According to LDA, orthorhombic CoRb₂S₂ (Ibam) (remark: not the ground state) has a calculated E_LUMO − E_HOMO of 0.000 eV.

At the HSE06 level, Re_Ga in α-GaCuO₂ (7.69% Re) shows a calculated E_LUMO − E_HOMO of 0.319 eV, a net spin magnetization integrated over the cell of 2 μ_B and a largest atomic spin magnetic moment of 1.852 μ_B.

At the WC level, Nb_Cu in wurtz-stannite Cu₂MgSiS₄ (1 in 8) shows a calculated E_LUMO − E_HOMO of 0.161 eV.

At the PBEsol level, orthorhombic Hg₃Cd₅Te₈ (Fmm2) shows a calculated E_LUMO − E_HOMO of 0.055 eV.

At the vdW-DF2 level, AgCuCdGeSe4 (I-4) shows a calculated E_LUMO − E_HOMO of 0.000 eV.

At the rVV10 level, Br_Te (site 3 of 5) in monoclinic Sb₄SeTe₅ (Cm) (1 in 15) shows a calculated E_LUMO − E_HOMO of 0.000 eV.

At the PBEsol level, Zn_Ag in tetragonal Ag₂BaF₈ (I422) (1 in 6) shows a calculated E_LUMO − E_HOMO of 0.198 eV.

At the TPSSh level, Au substituting for Mg in Mg2GaSbN4 (Pmn21) (1 in 8) shows a calculated E_LUMO − E_HOMO of 0.885 eV, a net spin magnetization integrated over the cell of 1 μ_B and a largest atomic spin magnetic moment of 0.319 μ_B.

According to rVV10, a neutral S-on-Mo antisite in WMoS3Te (R3m) (24-atom cell) has a calculated E_LUMO − E_HOMO of 0.000 eV.

At the HSE06 level, Sb_In⁰ (next to 4 Sb) in monoclinic Ga₂In₃P₂Sb₃ (Cm) (30-atom cell) shows a calculated E_LUMO − E_HOMO of 0.000 eV.

At the PBEsol level, Al_Cd in trigonal CdCuNaS₂ (P3m1) (1 in 9) shows a calculated E_LUMO − E_HOMO of 0.000 eV.

According to r2SCAN+D3(BJ), a neutral In vacancy (site 4 of 6) in In6PAs2Sb3 (Cm) (24-atom cell) has a calculated E_LUMO − E_HOMO of 0.000 eV.

At the LDA level, Zn_Ga (site 1 of 4) in monoclinic AlGa₂AsSb₂ (Pm) (1 in 8) shows a calculated E_LUMO − E_HOMO of 0.000 eV.

According to HSE06, In_Co in B20 CoSi (P2₁3) (1 in 16) has a calculated E_LUMO − E_HOMO of 0.000 eV.

According to vdW-DF2, BaIn2As2 (P2/m) has a calculated E_LUMO − E_HOMO of 0.021 eV.

At the CAM-B3LYP level, Tlᵢ⁰ in tetragonal TlCs₄Cl₅ (I4) (40-atom cell) shows a calculated E_LUMO − E_HOMO of 3.689 eV, a net spin magnetization integrated over the cell of 1 μ_B and a largest atomic spin magnetic moment of 0.145 μ_B.

At the HSE06 level, Eu_Al (site 2 of 3) in rhombohedral Al₃Ga₅N₈ (R3m) (11.1% Eu) shows a calculated E_LUMO − E_HOMO of 2.511 eV, a net spin magnetization integrated over the cell of 6 μ_B and a largest atomic spin magnetic moment of 5.949 μ_B.

At the PBEsol level, Re_Hf in tetragonal perovskite HfSrO₃ (1 in 8) shows a calculated E_LUMO − E_HOMO of 0.824 eV.

According to r2SCAN+rVV10, Si substituting for Al (site 2 of 2) in Al4TiGeO10 (Amm2) (25% Si) has a calculated E_LUMO − E_HOMO of 0.601 eV.

At the r2SCAN-L level, trigonal In₆N₂P₃As (P3m1) shows a calculated E_LUMO − E_HOMO of 0.000 eV.

According to HSE06, Ca_Ba (8-fold site) in tetragonal Zr₂Ba₂O₅ (P4/mmm) (1 in 8) (remark: doubtful: the k-points may have missed a band edge, or a crossing of bands) has a calculated E_LUMO − E_HOMO of 0.164 eV.

According to optPBE-vdW, In4P3As (P3m1) has a calculated E_LUMO − E_HOMO of 0.199 eV.

According to PBE0, H_O in rhombohedral IrSr₄O₆ (R-3c) (1 in 24) has a calculated E_LUMO − E_HOMO of 2.115 eV, a net spin magnetization integrated over the cell of 3 μ_B and a largest atomic spin magnetic moment of 0.582 μ_B.

At the N12-SX level, Crᵢ⁰ in monoclinic TiCrAgS₄ (P2/m) (28-atom cell) shows a calculated E_LUMO − E_HOMO of 0.000 eV, a net spin magnetization integrated over the cell of 16 μ_B and a largest atomic spin magnetic moment of 3.508 μ_B.